Compound, Method, Heat of formation [eV atom⁻¹]
tetragonal Bi2Pd, DFT-HSE06, -0.30